Calculated properties

a-Ga2O3, Ga atom (neighbours O at 1.81, 1.82 and 1.83 Å; H at 1.68 Å; nearest metal Ga at 2.96 Å; 1.68 Å from the defect) at an O vacancy holding one H (charge +1; as H on metal; the missing O was bonded to 3 Ga; nearest metals Ga at 1.9 Å, Ga at 1.9 Å, Ga at 2.2 Å, Ga at 3.2 Å and Ga at 3.4 Å) by DFT (r2SCAN) (remark: such values missed their lab check; a learned potential made the glass) → NQCC C_Q for Ga-71 19.6 MHz, asymmetry parameter η of the electric field gradient tensor 0.55
amorphous In-Ga-Zn oxide (In:Ga:Zn = 1:4:1), Ga atom (bonded to 4 O; 3.47 Å from the defect) at an O vacancy (charge +2; the missing O was bonded to 2 Ga and 1 Zn; nearest metals Ga at 1.6 Å, Ga at 2.4 Å, Zn at 2.7 Å, Ga at 3.0 Å and Ga at 3.5 Å) by DFT (r2SCAN) (remark: such values missed their lab check; a learned potential made the glass; includes a lasting rearrangement of the glass) → NQCC C_Q for Ga-71 -15.6 MHz, asymmetry parameter η of the electric field gradient tensor 0.79
non-crystalline Ga-Zn oxide of metal composition Ga:Zn = 5:1, Ga atom (bonded to 4 O at 1.83 to 1.90 Å) (the 2nd highest in coupling of 3 such), defect-free quenched configuration #7 by LAK on r2SCAN geometries (remark: such values missed their lab check; a learned potential made the glass) → NQCC C_Q for Ga-71 -13.0 MHz
non-crystalline In-Ga oxide of metal composition In:Ga = 1:5, Ga atom (bonded to 5 O at 1.88 to 2.02 Å) (the higher in coupling of 2 such), defect-free quenched configuration #8 by LAK on r2SCAN geometries (remark: such values missed their lab check; a learned potential made the glass) → NQCC C_Q for Ga-71 16.4 MHz
non-crystalline In-Ga oxide of metal composition In:Ga = 1:2, Ga atom (bonded to 4 O at 1.81 to 1.89 Å), defect-free quenched configuration #6 by r2SCAN with semicore states (remark: such values missed their lab check; a learned potential made the glass) → NQCC C_Q for Ga-71 22.5 MHz
non-crystalline Ga-Zn oxide of metal composition Ga:Zn = 2:1, Ga atom (bonded to 4 O; 3.07 Å from the defect) at an O vacancy (charge 0; the missing O was bonded to 2 Ga and 1 Zn; nearest metals Ga at 1.4 Å, Ga at 1.5 Å, Zn at 2.1 Å, Zn at 3.1 Å and Ga at 3.1 Å) by DFT (r2SCAN) (remark: such values missed their lab check; a learned potential made the glass) → NQCC C_Q for Ga-71 -11.3 MHz, asymmetry parameter η of the electric field gradient tensor 0.66
amorphous InGaZnO_x (In/Ga/Zn molar ratio 1/3/2), Ga atom (bonded to 4 O; 3.09 Å from the defect) at an O vacancy with one H 2.1 Å away (charge -1; as H on metal; the missing O was bonded to 1 In, 1 Ga and 1 Zn; the metals nearest to the vacant site are Zn at 1.5 Å, Ga at 1.6 Å, In at 2.4 Å, Ga at 3.1 Å and Zn at 3.3 Å) by LAK on r2SCAN geometries (remark: such values missed their lab check; a learned potential made the glass; the structure isn't a minimum in HSE06; metals trap two of the electrons, and in HSE06 such forms are almost never as stable as charge +1) → NQCC C_Q for Ga-71 16.1 MHz
non-crystalline Ga-Zn oxide of metal composition Ga:Zn = 1:1, Ga atom (with a share of the trapped electrons; neighbours O at 1.86, 1.97 and 2.11 Å; nearest metal Zn at 2.59 Å; 1.55 Å from the defect) at an O vacancy (charge 0; the missing O was bonded to 2 Ga and 1 Zn; nearest metals Ga at 1.6 Å, Zn at 1.7 Å, Ga at 2.8 Å, Zn at 3.0 Å and Ga at 3.2 Å) by LAK on r2SCAN geometries (remark: such values missed their lab check; a learned potential made the glass) → NQCC C_Q for Ga-71 -31.6 MHz, asymmetry parameter η of the electric field gradient tensor 0.64